Simulation summary

[hybrid DFT (HSE06)] Bi3AsSe3(010) surface (No. 11), 4.2 Å thick film: ionization potential = 5.50 eV
[DFT (PBEsol)] ordered Zr0.5Ti0.5O2(010) surface (No. 13), 5.1 Å thick film: ionization potential = 8.06 eV
[DFT-LDA] ordered Hf0.5Zr0.5S1.75Se0.25 (No. 8), atomically thin sheet, 1 layer thick: ionization potential = 6.36 eV
[DFT (PBEsol)] BaNCOI(001) surface (No. 62), 11.8 Å thick film: ionization potential = 5.68 eV